Task: estimate the DFT (r2SCAN) result for ScIrGa3 in Pm-3m.
Answer: plasma frequency 2.94 eV, rms Fermi velocity 3.85 ×10⁵ m/s and resistivity times mean free path 23.1 ×10⁻¹⁶ Ω m²

Task: estimate the DFT (r2SCAN) result for Nb2CS MAX phase.
Answer: plasma frequency 4.94 eV, rms Fermi velocity 5.27 ×10⁵ m/s, resistivity times mean free path 11.8 ×10⁻¹⁶ Ω m², lowest plasma frequency 2.92 eV, highest plasma frequency 5.69 eV and resistivity times mean free path along best axis 9.15 ×10⁻¹⁶ Ω m²

Q: What does DFT (r2SCAN) give for PtCaSr2Ba in P4/mmm?
A: The plasma frequency is 2.57 eV, the rms Fermi velocity is 4.05 ×10⁵ m/s, the resistivity times mean free path is 32.4 ×10⁻¹⁶ Ω m², the lowest plasma frequency is 2.42 eV, the highest plasma frequency is 2.85 eV and the resistivity times mean free path along best axis is 26.7 ×10⁻¹⁶ Ω m².

Task: estimate the DFT (r2SCAN) result for PtKGe2 in Cmcm.
Answer: plasma frequency 4.10 eV, rms Fermi velocity 6.74 ×10⁵ m/s, resistivity times mean free path 20.8 ×10⁻¹⁶ Ω m², lowest plasma frequency 2.60 eV, highest plasma frequency 5.02 eV and resistivity times mean free path along best axis 14.2 ×10⁻¹⁶ Ω m²

Q: What does r2SCAN+U give for TiCo2Sr3O9 in C2?
A: The plasma frequency is 1.05 eV, the rms Fermi velocity is 2.33 ×10⁵ m/s, the resistivity times mean free path is 129 ×10⁻¹⁶ Ω m², the lowest plasma frequency is 0.82 eV, the highest plasma frequency is 1.38 eV and the resistivity times mean free path along best axis is 76.3 ×10⁻¹⁶ Ω m².

Q: What does r2SCAN+rVV10 give for La3SbSe2 in Immm?
A: The plasma frequency is 4.31 eV, the rms Fermi velocity is 6.65 ×10⁵ m/s, the resistivity times mean free path is 17.9 ×10⁻¹⁶ Ω m², the lowest plasma frequency is 4.11 eV, the highest plasma frequency is 4.53 eV and the resistivity times mean free path along best axis is 16.9 ×10⁻¹⁶ Ω m².

Q: What does DFT (r2SCAN) give for Zn16MgLa2 in R3m?
A: The plasma frequency is 3.84 eV, the rms Fermi velocity is 6.52 ×10⁵ m/s, the resistivity times mean free path is 22.7 ×10⁻¹⁶ Ω m², the lowest plasma frequency is 3.77 eV, the highest plasma frequency is 3.98 eV and the resistivity times mean free path along best axis is 22.3 ×10⁻¹⁶ Ω m².

Task: estimate the DFT (r2SCAN) result for Al9Ga2Ca3 in Immm.
Answer: plasma frequency 4.55 eV, rms Fermi velocity 7.18 ×10⁵ m/s, resistivity times mean free path 18.5 ×10⁻¹⁶ Ω m², lowest plasma frequency 3.79 eV, highest plasma frequency 5.14 eV and resistivity times mean free path along best axis 14.6 ×10⁻¹⁶ Ω m²